We ran HSE06 + one-dimensional multiphonon theory on a pair made of interstitial H and a substitutional Ti impurity at the Hf site (H_i–Ti_Hf) in monoclinic hafnia (P21/c) (total magnetic moment 1 μB for q = 0 and 0 μB for q = -1, metastable configuration at q = 0) (remark: one charge is never the lowest (negative U); a lower electronic state was found; one vibration describes it poorly; the host also self-traps holes; other routes probably dominate; such values missed their lab check badly, and real capture can be far faster) and found that its σ_p(T = 300 K) for direct multiphonon capture of a hole at a defect of charge -1 is 7.1e-18 cm², its σ_p(T = 150 K) for direct multiphonon capture of a hole at a defect of charge -1 is 9.6e-18 cm², its σ_p(T = 450 K) for direct multiphonon capture of a hole at a defect of charge -1 is 9.7e-18 cm², its hole capture coefficient C_p at room temperature by direct multiphonon capture, initial charge state -1 is 4.7e-11 cm³/s and its activation energy of the hole capture cross section near 300 K for charge state -1 is 0.01 eV.

When a substitutional Mo impurity at the Si site (Mo_Si) in beta-silicon carbide (total magnetic moment 1 μB for q = +1 and 2 μB for q = 0) is calculated with r²SCAN + one-dimensional multiphonon theory with HSE06 coupling (remark: from an extrapolated curve; other routes probably dominate; such values missed their lab check badly, and real capture can be far faster), the σ_p(T = 300 K) for direct multiphonon capture of a hole at a defect of charge 0 is 2.1e-23 cm².